Calculated properties

- La2YAl3O9 [P-3m1]: SevenNet-0 (machine-learned potential) (remark: doubtful: the cell and its end members may not have kept one structure) energy of mixing from LaAlO3 and YAlO3 in the Pm-3m structure 2.506 meV/atom
- LaYAl$_{2}$O$_{6}$ [No. 123]: DFT (PBE) energy of mixing from LaAlO3 and YAlO3 in the Pm-3m structure 4.083 meV/atom
- LaY$_{3}$Al$_{4}$O$_{12}$ [No. 229]: BLYP (remark: doubtful: it includes the strain energy of another functional's geometry) energy of mixing from LaAlO3 and YAlO3 in the Pm-3m structure 3.805 meV/atom